Calculated properties

When La on Al's site next to interstitial O in alpha-Al2O3 in R-3c (in its lowest form at each charge) is calculated with DFT-r2SCAN (remark: not checked against measurements), the algebraically smallest eigenvalue of Pij, the elastic dipole tensor, in the 0 charge state (positive if the crystal expands) is 28.5 eV, the middle principal value of the elastic dipole tensor Pij at q = 0 (positive = expands the crystal) is 46.1 eV and the largest principal value of the elastic dipole tensor in charge state 0 (positive for lattice expansion) is 56.0 eV.